DFT results

According to DFT (r2SCAN), the Y-Sc-Ni-Zn compound Y2ScNiZn2 in P2/m, monoclinic has a mean separation ⟨d⟩ between yttrium and its 14 closest neighbors of 3.183 angstrom. At the HISS level, CaNi3Cu2 in P6/mmm shows a D(E) averaged from about 0.4 eV below to about 0.4 eV above EF of 0.358 states/eV per atom. At the vdW-DF3-opt1 level, the Cd2HgS2Te(100) surface in I-4m2, tetragonal (6.5 Å thick film) shows an EA of 4.61 eV. According to DFT-PBEsol, the (110) face of Nb-V-Fe compound NbV4Fe5 in P4/mmm, tetragonal (7.9 Å thick film) has a D(E) averaged from about 0.2 eV below to about 0.2 eV above EF of 0.815 states/eV per atom and a largest local spin magnetic moment μ_spin of 0.000 μB. At the MACE-MPA-0 (machine-learned potential) level, a neutral Zr vacancy (site 2 of 3) in Zr3TiAs4 in P3m1 (32-atom cell, from the pure elements) shows a formation energy E_f of 2.64 eV. According to DFT (r2SCAN), SnTe2 (tin ditelluride) in Pa-3, cubic (remark: doubtful: it includes the strain energy of another functional's geometry) has an E_f of -0.10 eV per atom. According to hybrid DFT (HSE06), the (11-20) face of cesium manganese indium chloride (CsMnInCl6) in P312, trigonal (9.8 Å thick film) has a calculated band-gap energy of 3.94 eV. At the hybrid DFT (HSE06) level, the neutral Te vacancy (site 2 of 6) in cadmium mercury telluride (Cd5HgTe6) in P1, triclinic (supercell size: 24 atoms) shows a mean radial displacement of the defect's first coordination shell (positive outward) of -0.194 angstrom and a largest host-atom relaxation distance of 2.294 angstrom.